Calculated properties

We ran G0W0@r2SCAN + r2SCAN relaxation energies on Rh at the Ca position (Rh_Ca) in fluorite calcium difluoride (remark: less sure for a partly filled d or f shell; an unsure finite-size correction; the carriers may be the host's own; a charge may not be stable; the host's gap may be too narrow; not converged with the cell's size; not checked against measurements) and found that its transition level above valence band (+3/+2) is 1.81 eV.

When an In atom (bonded to 6 O; 2.95 Å from the defect) at interstitial H (charge +1; as a hydroxyl; nearest metals Ga at 2.3 Å, Ga at 2.5 Å, Ga at 2.7 Å, In at 2.9 Å and In at 3.1 Å) in a-In-Ga-O (cation ratio In:Ga = 1:5) is calculated with DFT-r2SCAN (remark: such values missed their lab check, which had only other elements; a learned potential made the glass), the quadrupole coupling C_Q of ¹¹⁵In is -134 MHz and the field-gradient asymmetry η is 0.12.

We ran RPBE on grain boundary diffusion of Cu along the Σ7 (321)[1̄11] symmetric tilt boundary in fcc Rh (remark: the same calculation in r2SCAN missed its lab check) and found that its energy of the substitutional Cu above the most stable state of Cu there is 0.00 eV, its energy of the pair of substitutional Cu and a vacancy on Rh sites above the most stable state of Cu there is 0.90 eV and its energy of the Cu interstitial or interstitialcy above the most stable state of Cu there is 0.84 eV.

When atomic H adsorbed on Si-terminated TaSi2(10-12) precovered with 13.8 H per nm² (1.53 nm² cell) is calculated with rev-vdW-DF2 (remark: the surface itself rearranges), the shortest bond from adsorbate H to surface Si is 1.67 Å and the shortest bond from adsorbate H to surface Ta is 1.87 Å.